PET-OMAD-S (machine-learned potential) run on MoW2Si6(001) surface in Fmmm, 6.8 Å thick layer finished: E_surf = 2.32 J/m^2
PET-OMAD-S (machine-learned potential) run on Si3C(11-20) surface in R3m, 6.6 Å thick layer finished: E_surf = 1.04 J/m^2
CHGNet 0.3.0 (machine-learned potential) run on roquesite (InCuS2), (110) surface, 5.9 Å thick layer finished: E_surf = 0.21 J/m^2
rigid-ion Morse (force field) run on MgSiO3(001) surface in Pnma, 7.2 Å thick layer finished: E_surf = 1.85 J/m^2
PET-MAD-S 1.6 (machine-learned potential) run on NbTiCN(11-20) surface in R3m, 4.6 Å thick layer finished: E_surf = 3.35 J/m^2
r2SCAN meta-GGA run on FeB-type MnB in Pnma, (001) surface, 6.1 Å film (remark: doubtful: it includes the strain energy of another functional's geometry) finished: E_surf = 3.45 J/m^2
GGA-PBEsol run on WP(11-20) surface in P-6m2, 8.0 Å thick layer finished: E_surf = 2.69 J/m^2
DFT-LDA run on GaInNAs(11-20) surface in R3m, 7.6 Å thick layer finished: E_surf = 0.78 J/m^2
DFT-LDA run on SnPbSTe(11-20) surface in R3m, 4.4 Å thick layer finished: E_surf = 0.31 J/m^2
SCAN run on ordered MgS0.5Se0.5(11-20) surface in P3m1, 10.3 Å thick layer (remark: doubtful: it includes the strain energy of another functional's geometry) finished: E_surf = 0.58 J/m^2
PET-OMat-S (machine-learned potential) run on BaH2 in Pnma, (001) surface, 11.6 Å film finished: E_surf = 0.42 J/m^2
DFT-LDA run on CoLaSi(100) surface in P4/nmm, 4.0 Å thick layer (remark: doubtful: it includes the strain energy of another functional's geometry) finished: E_surf = 1.51 J/m^2
EAM (force field) run on FeCoNiAl in P4mm, (110) surface, 6.1 Å film finished: E_surf = 1.61 J/m^2
GGA-PBE run on CrF2(001) surface in P2_1/c, 11.8 Å thick layer finished: E_surf = 0.89 J/m^2
GGA-PBE run on beta-tin-type InSb(100) surface, 5.8 Å thick layer finished: E_surf = 0.20 J/m^2
revPBE+D3(BJ) run on RbBSe3 in P21/c, (010) surface, 6.1 Å film (remark: doubtful: it includes the strain energy of another functional's geometry) finished: E_surf = 0.31 J/m^2